First-principles data

Calculations on a near-interface O vacancy in SiO2/4H-SiC(11-20) (2.0 Å from interface 1 in a-SiO2, coordinated by 2 Si) with TASK (remark: one site in one model; a metastable level in HSE06; the carrier is trapped on other atoms nearby; the same calculation in HSE06 missed its lab check) yield a transition level above valence band of 4H-SiC (0/-1) of 2.30 eV.